First-principles data

Task: estimate the GGA-PBEsol result for Sr₂ScBiO₆ (No. 14) (remark: without LO-TO splitting).
Answer: highest zone-center phonon 676 cm-1